r2SCAN+rVV10 run on NdTe(100)/Sm(0001) interface, coincidence cell 2 finished: work of separation = 1.51 J/m², shortest distance across = 3.25 Å, contact potential = -0.413 eV
r2SCAN+rVV10 run on Na(110)/WSi2(001) interface finished: work of separation = 1.55 J/m², shortest distance across = 2.91 Å, contact potential = -1.69 eV
r2SCAN+rVV10 with HSE06 band edges run on 1L-WSeS/1L-WSSe (remark: this method failed a lab check: barrier for holes) finished: hole barrier from the lower sheet into the upper = 0.659 eV
r2SCAN+rVV10 with HSE06 band edges run on Cmcm Y3Ge4(001) on P31c Si3N4(10-10) (remark: this method failed a lab check: a barrier's change between two metals on one substrate) finished: electron barrier = 3.40 eV, hole barrier = 2.75 eV
r2SCAN+rVV10 with HSE06 band edges run on LiPd(10-11) on KO(110), coincidence cell 3 (remark: this method failed a lab check: a barrier's change between two metals on one substrate) finished: electron barrier = 1.61 eV, hole barrier = 2.63 eV
r2SCAN+rVV10 run on TaS2(0001)/GaO2H(100) interface (remark: this method failed a lab check: work of separation) finished: work of separation = 0.295 J/m²
r2SCAN+rVV10 run on LiOH(001)/Cu2ZnSnS4(001) interface finished: work of separation = 0.478 J/m², shortest distance across = 2.14 Å, interface dipole = -2.96 eV
r2SCAN+rVV10 run on AlInP2(100) [zincblende (110)]/NaCl(100) interface, coincidence cell 2 finished: work of separation = 0.389 J/m², shortest distance across = 2.33 Å, interface dipole = 1.46 eV